Calculated properties

Within r²SCAN+rVV10, BaEu2I6 in #162 is found to have an electron effective mass of 0.69 m_e. MgMnSe2 in #160 was studied in r²SCAN+rVV10, where its electron effective mass equals 2.00 m_e. Within r²SCAN+rVV10, CaGeSe2 in Pmn21 is found to have an electron effective mass of 0.36 m_e. Within r²SCAN+rVV10, NaLiPaSe3 in #11 is found to have an electron effective mass of 26.00 m_e. Sr2V(PO4)3 in #15 was studied in r2SCAN meta-GGA, where its electron effective mass equals 3.70 m_e. Within r²SCAN+rVV10, silicon ditelluride in #14 is found to have an electron effective mass of 0.69 m_e. BaSrSn in #62 was studied in r2SCAN meta-GGA, where its electron effective mass equals 0.21 m_e. Within r²SCAN+rVV10, PbMgSn2Cl8 in P2/m is found to have an electron effective mass of 1.00 m_e. Within r2SCAN meta-GGA, YScO2(O2) in #8 is found to have an electron effective mass of 2.20 m_e. Mn3Al4Cr2O12 in #12 was studied in r²SCAN+U, where its electron effective mass equals 3.20 m_e. Within r2SCAN meta-GGA, AcPuPO2 in #63 is found to have an electron effective mass of 0.54 m_e. Within r2SCAN meta-GGA, Dy4Bi2S9 in #62 is found to have an electron effective mass of 0.76 m_e. Within r2SCAN meta-GGA, Sr3Mo2N6 in #44 is found to have an electron effective mass of 0.65 m_e. TbZnB5O10 in #14 was studied in r2SCAN meta-GGA, where its electron effective mass equals 0.71 m_e. Within r²SCAN+rVV10, SrAsS3 in P21/c is found to have an electron effective mass of 1.80 m_e. Within r²SCAN+rVV10, C4H10N4O2 in C2/c is found to have an electron effective mass of 16.00 m_e. wurtzite lithium iodide was studied in r²SCAN+rVV10, where its electron effective mass equals 0.36 m_e. LuBiO3 in R3c was studied in r2SCAN meta-GGA, where its electron effective mass equals 0.77 m_e. Rb2NaAsCl6 in #87 was studied in r²SCAN+rVV10, where its electron effective mass equals 0.75 m_e. Within r²SCAN+rVV10, Cs2NaNbI6 in #225 is found to have an electron effective mass of 6.20 m_e. Sr4O(SeO3)Se2 in #6 was studied in r2SCAN meta-GGA, where its electron effective mass equals 0.57 m_e. Within r²SCAN+U+rVV10, Cd3VCl8 in #166 is found to have an electron effective mass of 0.42 m_e. Within r²SCAN+U, MnAs2O6 in #162 is found to have an electron effective mass of 0.38 m_e. Pr2GeI2 in #164 was studied in r²SCAN+rVV10, where its electron effective mass equals 0.29 m_e.